Calculated properties

[r2SCAN] intermetallic Hf₅Ti₃Ta₆ (Pm): average distance from the Ta site to its 14 nearest neighbors = 3.133 Å
[r2SCAN] intermetallic Ta₂Mo₃ (C2/m): average distance from the Ta site to its 14 nearest neighbors = 2.975 Å